Q: What does r2SCAN on r2SCAN+rVV10 geometries give for an unsupported 6-cation-layer HfO2 (101) slab cleaved from the tetragonal P42/nmc phase (indexed on a 3.6 × 3.6 × 5.2 Å cell, bare, doped with 1 Ba for Hf and 1 O vacancy per 45 Å² cell, dopants in the outermost cation layer) (remark: not checked against measurements; the doped film is only metastable)?
A: The solution energy (taking up rock-salt BaO and giving off monoclinic HfO2) is -2.047 eV per Ba and the doping-induced change in the vacuum level difference (dopant-side surface minus opposite surface) is -1.28 eV.